Computed values

Q: What does PET-OMAD-S (machine-learned potential) give for LiCu4PAs2 [P4/mmm]?
A: The lowest zone-center optical phonon frequency (negative if imaginary) is -81.54 1/cm.

Q: What does SevenNet-l3i5 (machine-learned potential) give for L10 NiFe (at a pressure of 15 GPa)?
A: The lowest zone-center optical phonon frequency (negative if imaginary) is 227.9 1/cm.